Simulation summary

Lu2NiIrAl4 (Amm2); PBEsol+DMFT; largest lasting moment of a d shell in the paramagnet 0.039 μB; largest instantaneous moment of a d shell 0.980 μB; mass enhancement of the quasiparticles 1.025